With GGA-PBE, we obtain for a 2D sheet of MoO3 an IP of 8.5 eV. Calculations on a 2D sheet of ordered GaTe0.5Se0.5 (+1% uniaxial strain in its plane, at right angles to a shortest lattice vector) with HSE06@PBE (remark: doubtful) yield an IP of 5.9 eV. Calculations on a 2D sheet of ordered Ge0.25Sn0.75O with GGA-PBE yield an IP of 5.3 eV. Calculations on a 2D sheet of Cd2Mg2I5Cl3 (+1% biaxial strain in its plane) with GGA-PBEsol yield an IP of 6.2 eV. With LDA, we obtain for a 2D sheet of MoSSe an IP of 5.6 eV. Calculations on a 2D sheet of SnGeSSe with GGA-PBEsol (remark: doubtful) yield an IP of 4.7 eV. With GGA-PBE, we obtain for a 2D sheet of PtSSe (remark: doubtful) an IP of 6.3 eV. Calculations on a 2D sheet of AlCuTe2 (+6% uniaxial strain in its plane, at right angles to a shortest lattice vector) with optB88-vdW yield an IP of 4.6 eV.